Task: estimate the rev-vdW-DF2 result for the band of the C-C stretch of CH bonded to two C and Ru (the lower in wavenumber of 2 such; one mode per cell) at the reacting site before the step O-Ru(C5H5)* + H2O → O-Ru(OH)* + CpH (earlier: RuCp2 binds at O-H and loses Cp as CpH) on Q³ α-cristobalite SiO2(101) surface (4.9 SiOH nm⁻²) (1.6 nm² cell).
Answer: average length of the bonds undergoing the stretching vibration 1.441 angstrom

Q: What does r2SCAN+rVV10 give for the band of the symmetric C-H stretch of CH3 bonded to C (one mode per cell) at the reacting site after the step Ru(EtCp)2 → C14H17Ru* + H* (Ru(EtCp)2 dissociates at a C-H bond of an ethyl's CH3) on Ir(111), with a quarter layer of O in fcc hollows (2×2) (1.0 nm² cell) (remark: the product may have lower forms)?
A: The average length of the bonds undergoing the stretching vibration is 1.094 angstrom and the Cartesian interatomic force constant along the bond is 29.7 eV/Å².

Task: estimate the rev-vdW-DF2 result for the band of the Mo-Cl stretch of Cl bonded to Mo (mixed with the Ru-O stretch of O bonded to Mo and Ru; one mode per cell) at the reacting site before the step MoO2Cl* → MoO2* + Cl* (earlier: MoO2Cl2 dissociates at its bond to Cl) on clean Ru(0001) surface (1.0 nm² cell).
Answer: average length of the bonds undergoing the stretching vibration 2.269 angstrom

Q: What does r2SCAN+rVV10 give for the band of the Ga-O stretch of O bonded to Al, Ga and In (mixed with the Al-O stretch of O bonded to Al, Ga and In; skeletal bend at In bonded to five O; one mode per cell) at the reacting site before the step O-H* + O-AlMe2* → (O)2AlMe* + CH4 (earlier: AlMe3 monomer binds at O-H and loses Me as CH4) on amorphous InGaZnO4 surface with 6.9 OH groups per nm² (1.2 nm² cell) (remark: one small patch, and a learned potential made the glass)?
A: The average length of the bonds undergoing the stretching vibration is 1.817 angstrom.

Q: What does r2SCAN+rVV10 give for the band of the antisymmetric N-C stretch of CH3 bonded to N (2 modes per cell) at the reacting site after the step N-H* + SiMe2(NMe2)2 → N-SiMe(NMe2)2* + CH4 on β-phase Si3N4 (0001) surface with areal densities of 6.0 NH2/nm² and 6.0 NH/nm² (1.5 nm² cell) (remark: the product may have lower forms)?
A: The average length of the bonds undergoing the stretching vibration is 1.449 angstrom, the Cartesian interatomic force constant along the bond is 20.9 eV/Å² and the contrib. of named motion to band is 77 %.

Q: What does PBEsol give for the band of the Al-O stretch of OH bonded to two Al (mixed with the Al-O stretch of OH bonded to two Al and Ru; one mode per cell) at the reacting site after the step O-H* + Ru(EtCp)2 → O-Ru(EtCp)* + EtCpH on hydroxyl-covered (0001) face of alpha-Al2O3 with 15.3 bridged OH groups/nm² (1.4 nm² cell) (remark: the product may have lower forms)?
A: The average length of the bonds undergoing the stretching vibration is 1.835 angstrom.

Task: estimate the PBEsol result for the band of the Si-Cl stretch of Cl bonded to Si (one mode per cell) at the reacting site after the step SiHCl3(g) → SiHCl2* + Cl* (at two neighbouring top atoms (bare Si and bare Si)) on otherwise H-covered Si(111) (1.2 nm² cell) (remark: the product may have lower forms).
Answer: average length of the bonds undergoing the stretching vibration 2.087 angstrom

Q: What does rev-vdW-DF2 give for the band of the antisymmetric Si-C stretch of CH3 bonded to Si (mixed with the rock of CH3 bonded to Si; 2 modes per cell) at the reacting site after the step O-H* + SiMe3(NMe2) → O-SiMe3* + HNMe2 on hydroxyl-covered monoclinic HfO2(001) with 7.6 bridged OH groups per nm² (1.1 nm² cell) (remark: the product may have lower forms)?
A: The average length of the bonds undergoing the stretching vibration is 1.879 angstrom.